DFT results

formula  symmetry  case  theory  remark  result
Rb2SiH5F  I4mm  neutral H vacancy (site 1 of 2), 36-atom cell  DD-PBE0  -  computed highest occupied to lowest unoccupied eigenvalue gap 3.203 eV; total magnetization of the cell 1 μB; highest spin magnetic moment among all atomic sites 0.134 μB
Ba<sub>8</sub>Sr<sub>4</sub>O<sub>11</sub>N  C2  -  hybrid DFT (HSE06)  -  computed highest occupied to lowest unoccupied eigenvalue gap 2.336 eV; highest spin magnetic moment among all atomic sites 0.837 μB
Ti<sub>6</sub>Ga<sub>2</sub>O  Fm-3m  neutral O-site vacancy (V<sub>O</sub>), 36-atom supercell  hybrid DFT (HSE06)  -  computed highest occupied to lowest unoccupied eigenvalue gap 0.000 eV
YZn<sub>3</sub>P<sub>3</sub>  P6<sub>3</sub>/mmc  neutral Y-site vacancy (V<sub>Y</sub>), 42-atom supercell  GAM  -  computed highest occupied to lowest unoccupied eigenvalue gap 0.000 eV
ordered InAs<sub>0.5</sub>Sb<sub>0.5</sub>  Cm  Hf substitutional on In (Hf<sub>In</sub>) (site 6 of 8), 1 in every 24 substituted  DFT (r2SCAN)  -  computed highest occupied to lowest unoccupied eigenvalue gap 0.000 eV
Ga<sub>3</sub>PAsSb  Cm  Bi substitutional on Sb (Bi<sub>Sb</sub>) (site 2 of 2), 12.5% Bi doping  optB88-vdW  -  computed highest occupied to lowest unoccupied eigenvalue gap 0.000 eV
Na<sub>2</sub>NiVF<sub>7</sub>  Imma  -  r²SCAN+rVV10  not the ground state  computed highest occupied to lowest unoccupied eigenvalue gap 0.847 eV
NaTi<sub>2</sub>Cl<sub>6</sub>  P-31m  -  sX-LDA  -  computed highest occupied to lowest unoccupied eigenvalue gap 1.073 eV; highest spin magnetic moment among all atomic sites 1.324 μB
Pb4Cd2Se3Te3  Cm  neutral Te vacancy (site 3 of 3), 36-atom cell  DFT (LDA)  -  computed highest occupied to lowest unoccupied eigenvalue gap 0.178 eV
Li<sub>2</sub>PbF<sub>6</sub>  R3  Mg substitutional on Li (Mg<sub>Li</sub>) (site 1 of 2), 1 in every 8 substituted  hybrid DFT (HSE06)  doubtful: a missing or small moment may come from starting with too little spin, or none  computed highest occupied to lowest unoccupied eigenvalue gap 0.000 eV
ordered TiPtGe<sub>0.25</sub>Si<sub>0.75</sub>  R3m  neutral Pt on the Ti site (Pt<sub>Ti</sub>) (site 1 of 4), 36-atom supercell  hybrid DFT (HSE06)  -  computed highest occupied to lowest unoccupied eigenvalue gap 0.606 eV
BeHg<sub>2</sub>Te<sub>3</sub>  P3m1  -  DFT (r2SCAN)  -  computed highest occupied to lowest unoccupied eigenvalue gap 0.103 eV
ordered Ta<sub>0.5</sub>Nb<sub>0.5</sub>As<sub>1.25</sub>P<sub>0.75</sub>  Cm  neutral native As interstitial (As<sub>i</sub>), 36-atom supercell  hybrid DFT (HSE06)  -  computed highest occupied to lowest unoccupied eigenvalue gap 0.000 eV
Ga<sub>2</sub>SbBi  P-4m2  -  r²SCAN+D3(BJ)  -  computed highest occupied to lowest unoccupied eigenvalue gap 0.000 eV
ordered SrS<sub>0.25</sub>Se<sub>0.75</sub>  P2/c  Sb substitutional on Se (Sb<sub>Se</sub>) (site 3 of 3), 1 in every 12 substituted  DD-r²SCANH  -  computed highest occupied to lowest unoccupied eigenvalue gap 1.471 eV; total magnetization of the cell 1 μB; highest spin magnetic moment among all atomic sites 0.551 μB
Mg<sub>5</sub>ZnO<sub>6</sub>  R32  N substitutional on O (N<sub>O</sub>) (site 1 of 3), 1 in every 24 substituted  hybrid DFT (HSE06)  -  computed highest occupied to lowest unoccupied eigenvalue gap 2.429 eV; total magnetization of the cell 1 μB; highest spin magnetic moment among all atomic sites 0.529 μB